Simulation summary

* Y2IrAl3 (P6_3/mmc, no. 194): r2SCAN meta-GGA net spin moment 0.07 μB per atom
* Sc3Mg2Pd3 (P6_3/mcm, no. 193): r2SCAN meta-GGA CIELAB lightness L* 81, CIELAB red-green coordinate a* 1, CIELAB b* 13, C* 13
* Zn2AsBr (I-42d, no. 122): r²SCAN+rVV10 ⟨q_Bader⟩(Zn) 0.68 e, ⟨q_Bader⟩(As) -0.77 e, ⟨q_Bader⟩(Br) -0.60 e
* Sr3InAs3 (Pnma, no. 62): r²SCAN+rVV10 calculated minimum direct band gap 0.88 eV
* YCuTeS (R-3m, no. 166): r2SCAN meta-GGA effective hole mass parallel to the ab plane 0.51 m₀, hole effective mass along [001] 8.0 m₀
* CsRbKBi (F-43m, no. 216): r²SCAN shifted to the HSE06 gap + spin-orbit coupling direct absorption coefficient at 589 nm 26 per μm, limiting efficiency of a 0.5-micrometre-thick solar cell based on the direct absorption spectrum 19.2 %
* PaUS4 (I4_1/amd, no. 141): r2SCAN meta-GGA average QTAIM atomic volume of Pa 18.9 Å³, average QTAIM atomic volume of U 19.8 Å³, average QTAIM atomic volume of S 25.1 Å³
* TiVPd4 (Pmmm, no. 47): r2SCAN meta-GGA V/N 14.8 A^3/atom
* Ca2OSe (P4/nmm, no. 129): r2SCAN meta-GGA (remark: elastically unstable) density 3.53 g/cm³
* La2AuGe (Fm-3m, no. 225): r2SCAN meta-GGA ΔHf -0.84 eV atom⁻¹
* CdMn2SnO6 (R3, no. 146): r²SCAN+U net spin moment with SOC 8.00 μB per formula unit
* RbCuRhCl6 (C2): r²SCAN+rVV10 shifted to the HSE06 gap refractive index n for 589 nm light polarised at 14° to the c axis 1.85, n (λ = 589 nm, E at 17° to a) 2.03, index of refraction for b-polarized light (589 nm) 2.05
* C6H4Ag2N4 (P2_1/c, no. 14): r²SCAN+rVV10 ⟨q_Bader⟩(Ag) 0.51 e, ⟨q_Bader⟩(C) 0.30 e, ⟨q_Bader⟩(N) -0.80 e, ⟨q_Bader⟩(H) 0.10 e
* HoMg (Pm-3m): r2SCAN meta-GGA Ho 5d projected DOS at the Fermi level (states/eV per Ho atom) 1.82
* Gd2PtAl6Si4 (R-3m): r2SCAN meta-GGA ε2^inter(0.5 eV) 16, ε2^inter(0.75 eV) 15, ε2^inter(1 eV) 20, ε2^inter(1.25 eV) 18, ε2^inter(1.5 eV) 18, ε2^inter(2 eV) 23
* K2CaZr(C2O4)4·8H2O (I-4, no. 82): r²SCAN+rVV10 C16 2.8 GPa